First-principles data

Calculations on gaseous ZnEt(iPr) (name: ethyl(isopropyl)zinc) with ωB97M-V//ωB97X-D3(BJ) (remark: more diffuse functions might bind the anion more; the ion is at best metastable) yield a Zn-centred 4s character of the orbital holding the additional electron in the structurally relaxed anion of 28 %, a C-centred 2p character of the orbital holding the additional electron in the structurally relaxed anion of 13 %, a C-centred 2s character of the orbital holding the additional electron in the structurally relaxed anion of 7 %, a weight of the relaxed anion's excess-electron orbital outside the span of the occupied free-atom shells of 50 % and a root-mean-square radius of the excess electron's orbital at the optimized anion geometry of 3.0 Å. Calculations on the gas-phase dissociative electron attachment e⁻ + Rh(acac)(chd) → Rh(chd) + acac⁻ (acac: acetylacetonato, chd: 1,3-cyclohexadiene) with B2GP-PLYP-D3(BJ)//ωB97X-D3(BJ) (remark: not checked against measurements) yield a thermodynamic threshold (T = 0 K) of 2.05 eV. Calculations on a vacancy of Mo in free-standing monolayer MoS2 (2H) under 4% biaxial tension with dielectric-dependent range-separated hybrid r2SCAN (remark: such values missed their lab check) yield a (2−/−) thermodynamic transition level above the valence band edge of 1.88 eV, a (2−/−) thermodynamic transition level below the conduction band edge of -0.12 eV and a (-1/-2) transition level referenced to vacuum of -4.48 eV. Calculations on the strontium–tungsten neutral-atom pair in isolation (lowest state found, impact parameter b = 0, vs. Ecm) with scalar-relativistic CCSD(T) (remark: not checked against measurements) yield a closest-approach distance at 300 eV of 0.941 Å and a closest-approach distance at 1000 eV of 0.695 Å. Calculations on the vanadium–platinum neutral-atom pair in isolation (zero of energy at infinitely separated atoms, lowest electronic state obtained) with scalar-relativistic MP2 (remark: not checked against measurements) yield a pair interaction energy at an interatomic distance of 0.8 Å of 400.9 eV and a pair interaction energy at an interatomic distance of 0.9 Å of 234.8 eV. With ωB97M-V/SMD//B3LYP-D4 with 12 explicit outer waters, we obtain for the aqueous equilibrium [GaF3(H2O)3] + F⁻ ⇌ [GaF4(H2O)2]⁻ + H2O (remark: this method missed its lab check; the method's mean absolute error on like measurements is 1.8 log units) a log10 of the stability constant at 25 °C of 2.0 and a ΔG° of reaction at 25 °C of -11.2 kJ/mol. With harmonic transition-state theory on optB88-vdW//rev-vdW-DF2, we obtain for the reaction CH3N* → CH2N* + H* on Si-terminated PtSi(011) (axes b < a < c) (remark: the same calculation in rev-vdW-DF2 missed its lab check on barriers; the surface itself rearranges) a log10 kf(200 °C) in s⁻¹ of 7.7, a log10 kf(300 °C) in s⁻¹ of 8.6 and a log10 kf(400 °C) in s⁻¹ of 9.3. With hybrid DFT (HSE06), we obtain for O vacancy with added N near the amorphous Al2O3/amorphous InGaZnO4 interface (in the amorphous InGaZnO4, 0.2 Å away from interface 1) (remark: one site in one model; one charge is only metastable; the glass itself may hold the carrier; includes a wider rearrangement of the stack; this method missed its lab check) a defect level (+2/+1) above EV of a-InGaZnO4 of 2.65 eV. With HSE06 on r2SCAN geometries, we obtain for an O atom (bonded to 4 In; to 3 In without the defect; 3.40 Å from the defect) at interstitial H (charge -1; as a hydroxyl; nearest metals Zn at 2.3 Å, Zn at 2.5 Å, In at 2.7 Å, In at 2.9 Å and In at 2.9 Å) in amorphous In-Zn oxide (In:Zn = 2:1) (remark: such values missed their lab check; a learned potential made the glass; it may ionize in a larger cell; metals trap two of the electrons, and in HSE06 such forms are almost never as stable as charge +1; includes a lasting rearrangement of the glass) a ¹⁷O QCC (C_Q) of 4.06 MHz. Calculations on a freestanding (011)-oriented HfO2 thin film 8 cation layers thick, cut from the ferroelectric orthorhombic Pca2_1 phase (bulk P along [001], NH-substituted surfaces (1 O replaced per 37 Å² on each)) with r2SCAN on r2SCAN+rVV10 geometries (remark: not checked against measurements; it may have no barrier to the lower form; sensitive to the arrangement of H; only metastable) yield a vacuum level offset ΔE_vac (positive polar face minus negative polar face) of -1.29 eV. Calculations on the removal of one surface atom as SiH4(g) on H-terminated Si(110) (one H per top Si atom) with 9.6 H per nm² additionally adsorbed (1.25 nm^2 surface supercell) with HSE06//r2SCAN+rVV10 (remark: not checked against measurements; a rebuilt layer, which a real surface needn't reach; an upper bound) yield an E_rem, lowest value among the sites found, any ligands sourced from the surface of 0.47 eV. Calculations on dissociative ionization of gaseous TiCl4(NH3) into TiCl3(NH3) + Cl⁺ + 2 e⁻ by electron impact with B2GP-PLYP-D3(BJ)//ωB97X-D3(BJ) (remark: not checked against measurements) yield a thermodynamic threshold (T = 0 K) of 16.27 eV. With r2SCAN+rVV10, we obtain for the band of the bend of NH bonded to two Si (mixed with the wag of NH2 bonded to Si; torsion of NH2 bonded to Si; the 3rd highest in wavenumber of 3 such; one mode per cell) at the reacting site after the step Mo(CO)6 → Mo(CO)5* + CO on β-phase Si3N4 (0001) surface with areal densities of 6.0 NH2/nm² and 6.0 NH/nm² (supercell cross-section 1.5 nm²) (remark: the product may have lower forms) a contrib. of named motion to band of 48 %. With optB88-vdW//rev-vdW-DF2, we obtain for Rh(EtCp)(chd) adsorbed on Rh(111) precovered with 10.2 H per nm² (1.57 nm² cell, chd: 1,3-cyclohexadiene) (remark: the same calculation in rev-vdW-DF2 missed its lab check on clean surfaces) a surface binding energy of the adsorbate, Eb (negative if bound) of -1.38 eV and a ΔE_ads relative to the clean surface (positive = weaker adsorption) of 0.14 eV. Calculations on Si_Ru–V_Ru defect complex in RuSi (ruthenium monosilicide) [Pm-3m] with DFT (r2SCAN) (remark: not checked against measurements; may depend on the cell's size) yield a pair binding energy (Ru vacancy and Si on Ru's site, positive if bound) of 0.49 eV. With rev-vdW-DF2, we obtain for an ordered monolayer of the phosphonic acid C11H25O3P (R-PO(OH)2 → RPO3H* + H*, R = undecyl, H* on a surface anion) on bare α-Al2O3(0001) (3.41 molecules per nm², 2 per cell) (remark: this kind of calculation missed its lab check; such tilts were far too large; protons moved, so the layer isn't quite the equation's product; includes a rearrangement of the surface) a mean chain tilt from the substrate normal of 53.5 °. With DFT (PBEsol), we obtain for Al–Sc co-doped polar o-phase ZrO2 (Pca2_1) with Al on 6.25% and Sc on 6.25% of cation sites, compensated by vacancies on 3.12% of O sites (fully relaxed, one Zr28Al2Sc2O62 special quasirandom structure (SQS), single-domain, x_1 along the long axis and x_3 along P, with P referenced to fluorite) (remark: not checked against measurements; a more distorted form of the stress-free polar phase is lower) a piezo coefficient d33 of -4.7 pm/V, a piezo coefficient d31 of 2.6 pm/V, a piezo coefficient d32 of -3.3 pm/V, a piezo coefficient d15 of 1.7 pm/V, a piezo coefficient d24 of 14.7 pm/V and a clamped-film piezoelectric coefficient d33,f along c of -5.11 pm/V. Calculations on hexafluoroacetylacetone (enol) adsorbed on bare Ru(0001) (non-dissociative adsorption, θ = 0.99 nm⁻²) with r2SCAN+rVV10 yield a total Bader charge summed over the adsorbate atoms, net of nuclear charge of -1.08 e and a change in work function on adsorption (ΔΦ) of 0.08 eV. Calculations on an O atom (bonded to 1 In, 1 Ga and 1 Zn; 2.82 Å from the defect) at an O vacancy (charge +2; the missing O was bonded to 2 In and 1 Ga; nearest metals In at 2.3 Å, In at 2.5 Å, Ga at 3.0 Å, In at 3.2 Å and Ga at 3.4 Å) in amorphous InGaZnO4 with DFT (r2SCAN) (remark: such values missed their lab check; a learned potential made the glass) yield a ¹⁷O QCC (C_Q) of 5.31 MHz and a η (EFG) of 0.36. Calculations on the bromine–barium neutral-atom pair in isolation (zero of energy at infinitely separated atoms, lowest electronic state obtained) with scalar-relativistic LDA (remark: not checked against measurements) yield a pair interaction energy at an interatomic distance of 0.3 Å of 11246.4 eV, a pair interaction energy at an interatomic distance of 0.35 Å of 7655.4 eV, a pair interaction energy at an interatomic distance of 0.4 Å of 5253.8 eV, a pair interaction energy at an interatomic distance of 0.45 Å of 3719.6 eV, a pair interaction energy at an interatomic distance of 0.5 Å of 2731.5 eV and a pair interaction energy at an interatomic distance of 0.6 Å of 1579.8 eV. With r2SCAN+rVV10, we obtain for Hf(MeCp)2Me(OMe) adsorbed on bare Cu(111) (non-dissociative adsorption, θ = 0.67 nm⁻²) a total Bader charge summed over the adsorbate atoms, net of nuclear charge of 0.04 e and a change in work function on adsorption (ΔΦ) of -1.02 eV. With r2SCAN with semicore states, we obtain for an O atom (bonded to 3 In and 1 Zn at 2.02 to 2.31 Å) in amorphous In-Zn oxide (In:Zn = 1:1) (defect-free, quenched sample 2) (remark: such values missed their lab check; a learned potential made the glass) a ¹⁷O QCC (C_Q) of -1.89 MHz. Calculations on the beryllium–chromium neutral-atom pair in isolation (lowest state found, impact parameter b = 0, vs. Ecm) with scalar-relativistic ωB97M-V (remark: not checked against measurements) yield a closest-approach distance at 1000 eV of 0.2865 Å and a closest-approach distance at 3000 eV of 0.1685 Å. Calculations on a gain peak (mostly the bend of OH bonded to Si) in the infrared difference spectrum (after less before, reacting groups only, field normal to the surface, 20 cm-1 line width) of the step O-SiHCl2* + H2O → O-SiHCl(OH)* + HCl (earlier: SiHCl3 binds at O-H and loses Cl as HCl) on a-SiO2 (4.1 OH/nm²) (supercell cross-section 1.5 nm²) with r2SCAN+rVV10 (remark: such values missed their lab check in r2SCAN+rVV10; one small patch, and a learned potential made the glass; the product may have lower forms) yield a harmonic frequency of 1223 cm^-1. With RPBE, we obtain for interfacial H in the Ru(0001)/β-Si3N4(0001) coincidence-lattice supercell (1 solute per 1.58 nm², 25:3 surface unit cell match, twist angle 30°, Si3N4 strain 2.6% and 2.6%) (remark: the same calculation in r2SCAN missed its lab check; an idealized interface, with no sites tried inside the Si3N4; includes a transfer of charge that parted faces wouldn't have) a ΔW_sep per solute atom (Rice-Wang), solute on the Si3N4 fracture surface, negative for embrittlement of -0.63 eV. With HSE06 on r2SCAN+rVV10 geometries, we obtain for 4H-NdAlO3 (P31c structure at its equilibrium lattice parameters) (remark: not checked against measurements; the 4H hexagonal cell's phonons weren't tested; 4f levels left out) a calculated band-gap energy of 5.68 eV. Calculations on a wurtzite AlN(0001) film sandwiched between N-terminated HfN(111) electrodes under short-circuit conditions (d = 8 cation planes, B1-phase HfN strained to be commensurate with the film, one domain, abrupt junctions, P pointing toward higher plane numbers) with r2SCAN+rVV10 (remark: not checked against measurements) yield a mean QTAIM charge of the cations in cation plane 1 of 2.40 e, a mean QTAIM charge of the cations in cation plane 2 of 2.39 e, a mean QTAIM charge of the cations in cation plane 3 of 2.40 e, a mean QTAIM charge of the cations in cation plane 4 of 2.40 e, a mean QTAIM charge of the cations in cation plane 5 of 2.40 e and a mean QTAIM charge of the cations in cation plane 6 of 2.40 e. Calculations on [RuF2(H2O)4] in aqueous solution (octahedral structure, 2S + 1 = 1) with ωB97M-V/SMD//B3LYP-D4 with no outer waters yield an IAO net charge q(Ru) of 0.97 e, an IAO charge per coordinated F (avg.) of -0.77 e, a mean q_IAO per H₂O ligand of 0.14 e and a most positive IAO partial charge among the hydrogen atoms of 0.431 e. With ωB97M-V//ωB97X-D3(BJ), we obtain for gaseous RhOF2⁺ (singlet, cation of: difluorooxorhodium) (remark: a ground state's spin is unsure) a ΔE_elec(triplet − singlet) of 0.10 eV and an E_elec(quintet) − E_elec(singlet) of 0.58 eV. Calculations on a Ga2S3 monolayer (α-In2Se3 prototype) (at +1% biaxial strain, in a form with sixfold metals and the middle anion moved along a lattice vector, on the polar form's lattice) with DFT (PBEsol) (remark: not checked against measurements) yield a total energy referenced to the polar state of 108.28 meV per 5-atom cell. Calculations on a Ga dangling bond (backed by three N) near the interface of Al2SiO5 on GaN(0001) (0.9 Å into the GaN from interface 1, the Ga face, (0001), of GaN against Al2SiO5, total charge 0, reaction: Ga• + H2 → Ga-H + H) with RPBE (remark: one path at one site in one model; the end was held apart, and is no minimum; the released atom ends up bonded, not free; not checked against measurements) yield an activation energy for the reverse reaction, Ea,r of 0.18 eV and an EFS − EIS of 0.49 eV. Calculations on the fourth transition state in the aqueous cleavage of the Si-N bond of Si(NH2)2(OH)-NHSiH3 (a cluster model of silicon nitride) by HF (3 further explicit waters, etchant at 1 mol/L, associative path; at this point: Si-F forms) with ωB97M-V/SMD//B3LYP-D4 yield a WBI of the Si–N bond to the leaving group of 0.72, an IAO partial charge of the central Si of 1.80 e, a q_IAO(leaving N) of -1.20 e and a Wiberg bond index of the forming Si–F bond of 0.13.